Computed values

ZrTiSi₄ (#59), (010) surface plane, film thickness 5.4 Å
functional: DFT (LDA)
remark: doubtful
density of states within about 0.2 eV of the Fermi level: 0.503 states/eV per atom